Calculations on the reaction 3 MoBr4(g) + 5 SiH3CH3(g) → Mo3Si(s) + 4 SiHBr3(g) + 11/2 H2(g) + 5 CH3(g) with rev-vdW-DF2 (remark: this method missed its lab check, putting depositions too far uphill) yield an electronic reaction energy of 2.92 eV, a reaction free energy with each gas at 1 bar (200 °C) of -1.22 eV, a reaction free energy with each gas at 1 bar (300 °C) of -1.94 eV and a reaction free energy with each gas at 1 bar (400 °C) of -2.67 eV.
With HSE06 ΔSCF on r2SCAN geometries, we obtain for a Ga atom (with a share of the trapped electrons; neighbours O at 1.85, 1.90 and 1.92 Å; nearest metal Ga at 2.45 Å; 1.62 Å from the defect) at an O vacancy with one H 2.1 Å away (charge -1; as H on metal; the missing O was bonded to 3 Ga; the metals nearest to the vacant site are Ga at 1.5 Å, Ga at 1.6 Å, Ga at 2.1 Å, Ga at 3.2 Å and Zn at 3.3 Å) in amorphous Ga-Zn oxide (Ga:Zn = 5:1) (remark: not checked against measurements; a learned potential made the glass; metals trap two of the electrons; without the cell's charged background, about 0.2 eV higher per unit of positive charge) a core-level Ga 2p binding-energy shift (relative to its element's mean in the defect-free film) of -0.43 eV.
Calculations on H in an interstitial position in 3C-GaP (net spin moment: 0 μB for charge +1, 1 μB for charge 0, metastable defect configuration for charge 0) with HISS (remark: one charge is never the lowest (negative U); such values missed their lab check) yield a vertical emission energy if radiative (electron capture at charge +1) of 0.33 eV, a vertical photoionization energy (electron release from charge 0) of 0.97 eV, a vertical emission energy if radiative (hole capture at charge 0) of 1.57 eV and a vertical photoionization energy (hole release from charge +1) of 2.21 eV.
With optB88-vdW//rev-vdW-DF2, we obtain for the reaction Al(Me-amd)(C2H5)* → Al(Me-amd)* + C2H5* on Al/Cu-terminated η2-CuAl(001) (axes b < c < a) (Me-amd: N,N'-dimethylacetamidinate) (remark: the same calculation in rev-vdW-DF2 missed its lab check; a much lower path may exist) an activation barrier from the adsorbed reactant of 1.75 eV.
Calculations on an Al atom (in C2H6Al; bonded to 2 C, and to 4 Cu of the surface) of the adsorbed product of the step AlMe3 → AlMe2* + Me* on clean Cu(100) (areal coverage of 0.99 per square nanometer) with RPBE ΔSCF on r2SCAN+rVV10 geometries (remark: its lab check passed, but had no case like this; its calibration, in a metal, may not carry over; the product may have lower forms) yield a core-level Al 2p3/2 binding energy (from the Fermi level, calibrated to one measured line) of 72.40 eV.
Calculations on a surface Al atom (bonded to 9 Al, and to Ga of the adsorbate; level with the adsorbate-free surface's top heavy atom; one of 3 alike) beside the adsorbed product of the step GaMe3 → GaMe2* + Me* on bare Al(111) (coverage 0.91 per nm²) with r2SCAN ΔSCF on r2SCAN+rVV10 geometries (remark: its lab check passed, but had no case like this; the product may have lower forms) yield a core-level Al 2p3/2 binding energy (from the Fermi level, calibrated to one measured line) of 72.60 eV, a core-level Al 2p3/2 binding-energy shift (relative to the substrate's own line) of -0.05 eV, an initial-state part of the Al 2p3/2 shift (relative to the substrate's own line) of 0.04 eV and a final-state (screening) part of the Al 2p3/2 shift (relative to the substrate's own line) of -0.09 eV.
With DFT-r2SCAN, we obtain for a Cr dopant on a Si site in Ni₃Si (space group #221) a Bader charge of Cr of 0.88 e, a magnetic moment of Cr of 2.15 μB, a relaxation volume of 2.2 Å³ and a shortest Cr-Ni distance of 2.47 Å.
With r2SCAN on r2SCAN+rVV10 geometries, we obtain for a free-standing (100) film of 6 cation layers cut from body-centred tetragonal (P42/mnm) ZnO (indexed on a 5.5 × 5.5 × 3.3 Å cell, 2×1 cell, with 2 H2O taken up on each face per 36 Å² cell) (remark: not checked against measurements) an energy relative to the bulk wurtzite (P63mc) phase and free H2O at 0 K of 40.1 meV per cation and an energy of the crystal that it was cut from relative to the bulk wurtzite (P63mc) phase of 65.5 meV per cation.
With binary-encounter-Bethe (BEB) theory on G0W0 levels//ωB97X-D3(BJ), we obtain for gaseous NiCpH (name: (cyclopentadienyl)hydridonickel) (remark: not checked against measurements) an electron-impact ionization rate coefficient (Maxwellian electrons, kT = 2 eV) of 5.3e-16 m³/s, an electron-impact ionization rate coefficient (Maxwellian electrons, kT = 3 eV) of 3.7e-15 m³/s, an electron-impact ionization rate coefficient (Maxwellian electrons, kT = 5 eV) of 2.1e-14 m³/s and an electron-impact ionization rate coefficient (Maxwellian electrons, kT = 10 eV) of 1e-13 m³/s.
With DFT-r2SCAN, we obtain for an O atom (bonded to 3 Ga at 1.89 to 1.94 Å) in amorphous InGaO_x (In/Ga = 1/5) (non-defective cell, melt-quench realization 4) (remark: such values missed their lab check; a learned potential made the glass) a quadrupole coupling C_Q of ¹⁷O of 4.89 MHz and a field-gradient asymmetry η of 0.46.
Calculations on an O atom (bonded to 2 Ga and 2 Zn; 2.55 Å from the defect) at an O vacancy with one H 2.5 Å away (charge +1; as H on metal; the missing O was bonded to 3 Ga; the metals nearest to the vacant site are Ga at 1.8 Å, Ga at 2.2 Å, Ga at 2.3 Å, Zn at 2.8 Å and Ga at 3.1 Å) in amorphous In-Ga-Zn-O (In:Ga:Zn = 1:4:1) with HSE06 on r2SCAN geometries (remark: such values missed their lab check; a learned potential made the glass) yield a quadrupole coupling C_Q of ¹⁷O of -2.45 MHz.
With r2SCAN+rVV10, we obtain for one Br atom on a suspended h-BN monolayer with a N-centred tetravacancy (the N and its three nearest neighbours removed) (at its most stable site) (remark: bonds of the sheet break open) a size of the largest atomic moment that opposes the main one (in its PAW sphere) of 0.51 μB and a size of the largest atomic moment (in its PAW sphere) of 0.62 μB.
With harmonic transition-state theory on r2SCAN+rVV10//rev-vdW-DF2, we obtain for *CFO → *CO + *F over Rh(100) (remark: the same calculation in rev-vdW-DF2 missed its lab check on barriers; the saddle is mainly another motion than the bond's breaking) a log10 of the forward rate constant in s⁻¹ (200 °C) of 6.9, a log10 of the forward rate constant in s⁻¹ (300 °C) of 8.1, a log10 of the forward rate constant in s⁻¹ (400 °C) of 9.0 and a log10 of the backward rate constant in s⁻¹ (300 °C, per site at unit coverages) of -0.4.
With rev-vdW-DF2, we obtain for the band of the Si-O stretch of OH bonded to Si (mixed with the bend of OH bonded to Si; motion of the slab's own bonds; the higher in wavenumber of 2 such; 2 modes per cell) at the reacting site after the step O-H* + Si(nPr)(OMe)3 → O-Si(OMe)3* + C3H8 on a-SiO₂ with 4.1 surface OH sites per nm² (lateral cell size 1.5 nm²) (remark: not checked against measurements; one small patch, and a learned potential made the glass; the product may have lower forms) an infrared intensity (per cell, field normal to the surface) of 89 km/mol.
Calculations on an excess Co atom in non-crystalline WO₃ (total cell charge +2, mean over cells of the lowest-energy site) with DFT-r2SCAN (remark: a learned potential made the glass) yield a Bader charge of Co of 1.50 e and a net spin moment of 3 μB.
Calculations on wurtzite AlN with Li on 12.5% of the cation sites and Si on 25% of the cation sites (stress-free, one quasi-random Al30Si12Li6N48 cell, lowest unconstrained path found for polarization reversal in 48 formula units) with DFT (LDA) (remark: not checked against measurements) yield a switching barrier of 88.6 meV per formula unit.